DFT results

compound	space group	theory	formation energy per atom [eV/atom]	measured
KEuBeF6	P21/m	DFT (r2SCAN)	-3.67	-
NdNiIn4	Cmcm	DFT (r2SCAN)	-0.46	-
K4Pr3NpS8	R-3m	r2SCAN+rVV10	-2.09	-
AgCuP2O6	C2/c	DFT (r2SCAN)	-1.69	-
Sc6Ag2Al	Immm	DFT (r2SCAN)	-0.18	-
Cu3Mn4ThO12	Im-3	r2SCAN+U	-1.95	-
FrZnF3	Pm-3m	DFT (r2SCAN)	-2.67	-
AuZn3	Pmmn	DFT (r2SCAN)	-0.17	AuZn3 (Pm-3n): formation enthalpy -93.8 kJ/mol (298 K)
ordered CuSn0.5Ge0.5As2	I-4	DFT (r2SCAN)	-0.02	-
Ba2AuIn7	P-4m2	DFT (r2SCAN)	-0.53	-
CrRu6Ga5	Cmmm	DFT (r2SCAN)	-0.30	-
Y2CClF	P3m1	r2SCAN+rVV10	-2.29	-
Ba5Ti4MoO15	Cmmm	r2SCAN+U	-3.25	-
Ti2Ge	I4/mcm	DFT (r2SCAN)	-0.61	-
Ba3YFe2O8	P-3m1	r2SCAN+U	-2.61	-
Mg2MnRh5B2	P4/mbm	DFT (r2SCAN)	-0.59	-
YSc4Se5	Immm	DFT (r2SCAN)	-1.83	-
Fr2AgAsS4	P-1	r2SCAN+rVV10	-0.77	-
Tb2Te3	Fddd	r2SCAN+rVV10	-1.68	-
YbNi2Zn3	P6/mmm	DFT (r2SCAN)	-0.35	-
NaRhCl4	C2/c	r2SCAN+rVV10	-1.29	-
K3Zn(NO3)Cl4	Pnma	DFT (r2SCAN)	-1.57	-
ordered Rb0.25Na0.75NO3	R32	DFT (r2SCAN)	-0.99	-
NiPd3Ga4	R3	DFT (r2SCAN)	-0.57	-
C5H6Cl3GeN	P21/c	r2SCAN+rVV10	-0.34	-
Cs2NaAmF6	Fm-3m	DFT (r2SCAN)	-3.37	-
AgHfGeO5	C2/c	DFT (r2SCAN)	-2.07	-
Zr2CrNiIr2Al2	P-4m2	DFT (r2SCAN)	-0.74	-
La6Ga2Sn	Immm	DFT (r2SCAN)	-0.54	-
ordered LaPd2Ge1.5Si0.5	P-4m2	DFT (r2SCAN)	-0.89	-
Zn5Al	Cmmm	DFT (r2SCAN)	0.04	-
Mn2Te2S	R-3m	r2SCAN+rVV10	-0.59	-